Simulation summary

Within r2SCAN, grain-boundary P in fcc Cu, S11 (332)[1-10] symmetric tilt boundary (solute on the Cu site 2.4 Å away from the interface plane, boundary area of 1.20 nm² per solute atom) (remark: this method missed its lab check) is found to have an E<sub>seg</sub> vs. substitutional solute in bulk Cu (E<sub>seg</sub> < 0: segregation favored) of -0.36 eV.